DFT results

According to r²SCAN+U, Fe2O3 [C2/m] has a magnetisation with spins free to turn of 0.30 T and a net moment per magnetic atom with spins free to turn of 0.72 μB. According to r2SCAN, tetragonal Mn3RhH [P-4m2] has a magnetisation with spins free to turn of 0.00 T and a lead of the lowest order, collinear or not, over parallel spins of 369 meV per magnetic atom. At the r2SCAN level, trigonal Ag7Mg7Fe3AlO3F27 [P3] shows a magnetisation with spins free to turn of 0.00 T and a lead of the lowest order, collinear or not, over parallel spins of 334 meV per magnetic atom. According to r2SCAN, Fe6ScGa2Ir3O18 [P-31m] has a magnetisation with spins free to turn of 0.00 T and a net moment per magnetic atom with spins free to turn of 0.00 μB. At the r²SCAN+U level, rhombohedral Fe3InRh2O9 [R-3c] shows a magnetisation with spins free to turn of 0.00 T and a net moment per magnetic atom with spins free to turn of 0.00 μB. At the r²SCAN+U level, tetragonal Li4Mn9Fe2GeO16 [P-4m2] shows a magnetisation with spins free to turn of 0.18 T and a net moment per magnetic atom with spins free to turn of 0.56 μB. At the r²SCAN+rVV10 level, triclinic Bi4Fe2O9 [P1] shows a magnetisation with spins free to turn of 0.00 T and a lead of the lowest order, collinear or not, over parallel spins of 320 meV per magnetic atom. At the r²SCAN+U level, rhombohedral Ba4Mo2ReO12 [R-3m] shows a magnetisation with spins free to turn of 0.00 T and a net moment per magnetic atom with spins free to turn of 0.00 μB. According to r²SCAN+U, orthorhombic CaCu3SnTc3O12 [Pmmn] has a magnetisation with spins free to turn of 0.06 T and a net moment per magnetic atom with spins free to turn of 0.17 μB. At the r²SCAN+U level, Cu2FeSc3O7 [R3m] shows a magnetisation with spins free to turn of 0.00 T and a net moment per magnetic atom with spins free to turn of 0.00 μB. According to r²SCAN+rVV10, rhombohedral Ba2Hg6ScCr3Os4O24 [R-3] has a magnetisation with spins free to turn of 0.09 T and a lead of the lowest order, collinear or not, over parallel spins of 125 meV per magnetic atom. According to r²SCAN+U, cubic Cu6ThO8 [Fm-3m] has a magnetisation with spins free to turn of 0.00 T and a net moment per magnetic atom with spins free to turn of 0.00 μB. At the r²SCAN+U level, cubic Fe3MoO6 [Ia-3] shows a magnetisation with spins free to turn of 0.00 T and a lead of the lowest order, collinear or not, over parallel spins of 156 meV per magnetic atom. According to r²SCAN+U, MnFeF6 [P-3] has a magnetisation with spins free to turn of 0.34 T and a net moment per magnetic atom with spins free to turn of 1.73 μB. At the r2SCAN level, MnCd [Pm-3m] shows a magnetisation with spins free to turn of 0.86 T and a lead of the lowest order, collinear or not, over parallel spins of 37 meV per magnetic atom. At the r2SCAN level, orthorhombic CaMn3O4 [Pmn21] shows a magnetisation with spins free to turn of 0.04 T and a net moment per magnetic atom with spins free to turn of 0.12 μB. At the r2SCAN level, cubic Ba3SrHf2Re2O12 [Pn-3m] shows a magnetisation with spins free to turn of 0.00 T and a lead of the lowest order, collinear or not, over parallel spins of 121 meV per magnetic atom. At the r²SCAN+U level, orthorhombic KFeO2 (potassium ferrite) [Pna21] shows a magnetisation with spins free to turn of 0.00 T and a lead of the lowest order, collinear or not, over parallel spins of 300 meV per magnetic atom. According to r²SCAN+rVV10, monoclinic CuFe2GeC2O4F12 [C2/c] has a magnetisation with spins free to turn of 0.17 T and a lead of the lowest order, collinear or not, over parallel spins of 86 meV per magnetic atom. According to r²SCAN+rVV10, hexagonal Mn3C6N8S3 [P-6] has a magnetisation with spins free to turn of 0.00 T and a net moment per magnetic atom with spins free to turn of 0.00 μB. At the r²SCAN+U level, Li8Mn3Si4O15 [Cm] shows a magnetisation with spins free to turn of 0.00 T and a lead of the lowest order, collinear or not, over parallel spins of 195 meV per magnetic atom. According to r²SCAN+U, h-MnScO3 has a magnetisation with spins free to turn of 0.00 T and a net moment per magnetic atom with spins free to turn of 0.00 μB. According to r²SCAN+rVV10, Fe3CrC2O4F12 [Cm] has a magnetisation with spins free to turn of 0.06 T and a net moment per magnetic atom with spins free to turn of 0.34 μB. At the r²SCAN+U level, cubic YMo3O6 [Ia-3] shows a magnetisation with spins free to turn of 0.00 T and a lead of the lowest order, collinear or not, over parallel spins of 20 meV per magnetic atom.